Calculated properties

Q: What does PBEsol give for the neutral Mg vacancy in ordered Mg0.5Zn0.5Ga3 (P4/mmm, tetragonal) (relative to the pure elements, supercell of 32 atoms)?
A: The energy of formation is 0.6 eV.

Q: What does BEEF-vdW give for neutral interstitial Pd in Sn3PdBa (I4mm, tetragonal) (relative to the pure elements, supercell of 25 atoms) (remark: doubtful: it includes the strain energy of another functional's geometry)?
A: The energy of formation is 0.1 eV.

Q: What does r²SCAN give for the neutral Al vacancy in Al2CuTa (P4/mmm, tetragonal) (relative to the pure elements, supercell of 32 atoms)?
A: The energy of formation is 2.6 eV.

Task: estimate the r2SCAN+D3(BJ)-ATM result for neutral interstitial Ge in ordered Sn0.5Ge0.1Si0.4 (Cm, monoclinic) (relative to the pure elements, supercell of 30 atoms).
Answer: energy of formation 3.3 eV

Task: estimate the r²SCAN result for the neutral In vacancy in InIr2Mg (P4/mmm, tetragonal) (relative to the pure elements, supercell of 32 atoms).
Answer: energy of formation 4.1 eV

Task: estimate the MACE-MPA-0 (machine-learned potential) result for a neutral Ti-on-Ru antisite (next to 2 Al and 6 Ti) in Ti5Ru6Al (Immm) (24-atom cell, from the pure elements).
Answer: energy of formation 1.7 eV

Task: estimate the HSE06 result for the neutral B vacancy in In2BPAs2 (Imm2, orthorhombic) (relative to the pure elements, supercell of 30 atoms) (remark: doubtful: it includes the strain energy of another functional's geometry).
Answer: energy of formation -0.2 eV

Q: What does r²SCAN give for a neutral S vacancy (site 3 of 4) in NbSnPt2S8 (C2/m) (24-atom cell, from the pure elements) (remark: doubtful: it includes the strain energy of another functional's geometry)?
A: The energy of formation is 2.2 eV.

Task: estimate the r²SCAN result for the neutral Ga vacancy (next to 3 As and 1 Sb) in Ga2InAs2Sb (Cm, monoclinic) (relative to the pure elements, supercell of 36 atoms).
Answer: energy of formation 3.2 eV

Task: estimate the MACE-MPA-0 (machine-learned potential) result for neutral antisite Co on the In sublattice (8-fold site) in In3AuCo (P3m1, trigonal) (relative to the pure elements, supercell of 30 atoms).
Answer: energy of formation 1.6 eV

Q: What does LDA give for the neutral Te vacancy in RhTe6Cl3 (R-3c, rhombohedral) (relative to the pure elements, supercell of 40 atoms) (remark: doubtful: it includes the strain energy of another functional's geometry)?
A: The energy of formation is 1.6 eV.

Q: What does PBEsol give for the neutral Tl vacancy in TlIO4 (I41/a, tetragonal) (relative to the pure elements, supercell of 24 atoms)?
A: The energy of formation is 3.2 eV.

Task: estimate the r²SCAN result for neutral antisite Zr on the Ti sublattice in a sheet of ordered Zr0.25Ti0.75Se2 (relative to the pure elements, supercell of 36 atoms).
Answer: energy of formation -0.8 eV

Task: estimate the r²SCAN result for the neutral Ta vacancy in NbTaC (P3m1, trigonal) (relative to the pure elements, supercell of 27 atoms).
Answer: energy of formation 5.1 eV

Q: What does SevenNet-l3i5 (machine-learned potential) give for the neutral Se vacancy (site 2 of 2) in VMo3S6Se2 (Cm, monoclinic) (relative to the pure elements, supercell of 24 atoms) (remark: doubtful: it includes the strain energy of another functional's geometry)?
A: The energy of formation is 2.2 eV.

Task: estimate the r2SCAN+SOC result for a neutral interstitial C atom in Rh2FeS4 (I41/amd, tetragonal) (relative to the pure elements, supercell of 28 atoms) (remark: doubtful: it includes the strain energy of another functional's geometry).
Answer: energy of formation 2.2 eV

Q: What does PBEsol give for a neutral Zn-on-Ga antisite (site 2 of 3) in Ca2Zn3Ga4Al (P-4m2) (40-atom cell, from the pure elements)?
A: The energy of formation is 0.2 eV.

Task: estimate the r²SCAN result for the neutral Pd vacancy (4-fold site) in Ga4Pd3IrY2 (P-4m2, tetragonal) (relative to the pure elements, supercell of 30 atoms).
Answer: energy of formation 1.5 eV

Q: What does PBEsol give for the neutral P vacancy in IrFeCaP2 (I-4m2, tetragonal) (relative to the pure elements, supercell of 25 atoms)?
A: The energy of formation is 3.1 eV.

Task: estimate the r²SCAN result for neutral antisite Al on the Ag sublattice (site 5 of 5) in AlZn3Ag12 (P4/mmm, tetragonal) (relative to the pure elements, supercell of 32 atoms) (remark: doubtful).
Answer: energy of formation -0.2 eV

Q: What does PBEsol give for the neutral Sc vacancy (3-fold site) in Sc4SeS2 (R-3m, rhombohedral) (relative to the pure elements, supercell of 28 atoms)?
A: The energy of formation is 2.3 eV.

Task: estimate the HSE06 result for the neutral Y vacancy in AlZnY2 (Fm-3m, cubic) (relative to the pure elements, supercell of 32 atoms) (remark: doubtful: it includes the strain energy of another functional's geometry).
Answer: energy of formation 2.6 eV

Q: What does PBEsol give for the neutral vanadium vacancy (next to 8 V) in RuV2 (P-3m1, trigonal) (vanadium-rich, 36 atoms/cell)?
A: The energy of formation is 2.5 eV.

Task: estimate the HSE06+D3(BJ) result for a neutral In vacancy in AuInTe2 (Pbcn) (32-atom cell, from the pure elements) (remark: doubtful: it includes the strain energy of another functional's geometry).
Answer: energy of formation 3.6 eV